Calculated properties

Within r2SCAN+rVV10 with HSE06 band edges, MgF2(101) [P4_2/mnm]/InGaN2(110) [Pmc2_1] [wurtzite (10-10)] is found to have a VBO (MgF2 relative to InGaN2) of -4.61 eV and a CBO (MgF2 relative to InGaN2) of 3.43 eV.

AlSb(111)B [F-43m] covered by SrSn2As2(0001) [R-3m] was studied in r2SCAN+rVV10 (remark: this method failed a lab check: work of separation), where its work per unit area to separate the interface into two free surfaces equals 0.85 J/m^2.

a-HfO2 with a largely disordered Mo3Sr metal gate, interfacial oxygen 4.5 nm⁻² was studied in r2SCAN meta-GGA (remark: a learned potential made the glass), where its vacuum work function of the electrode cleaved from the insulator equals 2.953 eV.

ZnS(100) [F-43m] covered by BaTe3(001) [P-42_1m] was studied in r2SCAN+rVV10, where its work per unit area to separate the interface into two free surfaces equals 1.13 J/m^2, its shortest nearest-neighbour distance across the interface equals 2.62 Å and its interfacial dipole energy equals -1.23 eV.

Within r2SCAN meta-GGA, a Nb3Pt/Ga2AsSb(001) stack is found to have an interfacial energy per unit area (γ_int) of 0.93 J/m^2.

Within r2SCAN+rVV10, MgAg(110) [Pm-3m] covered by Ta3S2(010) [Aem2] is found to have a work per unit area to separate the interface into two free surfaces of 0.75 J/m^2, a shortest nearest-neighbour distance across the interface of 2.44 Å and a contact potential difference Φ(Ta3S2) − Φ(MgAg) of 0.74 eV.

the InP/In0.0625Ga0.9375As0.75Sb0.25 heterojunction, strained to InP (001) was studied in HSE06 + SOC, where its CBO (In0.0625Ga0.9375As0.75Sb0.25 relative to InP) equals -0.083 eV, its VBO (InP relative to In0.0625Ga0.9375As0.75Sb0.25) equals -0.720 eV, its calculated bandgap of InP equals 1.384 eV and its calculated bandgap of In0.0625Ga0.9375As0.75Sb0.25 equals 0.582 eV.

a Pt3Pb/β-Ga2O3(001) stack was studied in r2SCAN meta-GGA, where its interfacial energy per unit area (γ_int) equals 1.51 J/m^2.